At the r²SCAN molecular dynamics level, the recoil ejection of Cu from the surface of bare Cu(110) slab (kick 50° from the outward normal at a random open azimuth to the Cu atom, which has 7 Cu-Cu bonds to the surface and is outermost, 0.72 nm² cell at 0 K, one trajectory after a recoil of 10.89 eV) (remark: may be off, as the trajectory didn't conserve energy well) shows a Cu height change z(134.02 fs) − z(0) of 3.51 Å and a Cu height change z(173.85 fs) − z(0) of 4.01 Å.